BaTl2S4 (space group Cccm) by PBEsol -> electron band mass 0.46 mₑ
RbAgH₂Cl₄ (space group I222, #23) by r2SCAN -> electron band mass 0.48 mₑ
AgTlTe (space group Cmcm) by HSE06 -> electron band mass 0.12 mₑ
AgIn₂AsS₂ (space group I4̄m2, #119) by r2SCAN (remark: doubtful: the gap is so narrow that the bands may be inverted) -> electron band mass 0.05 mₑ
MgCd3Se3S (space group R3m) by r2SCAN+D3(BJ)-ATM -> electron band mass 0.15 mₑ
CsRb₃Te₂ (space group P4̄m2, #115) by LDA -> electron band mass 0.29 mₑ
Sc₅GaN₆ (space group P2/m, #10) by r2SCAN -> electron band mass 0.28 mₑ
Ca₂GaSbO₆ (space group C2/m, #12) by HLE17 -> electron band mass 0.43 mₑ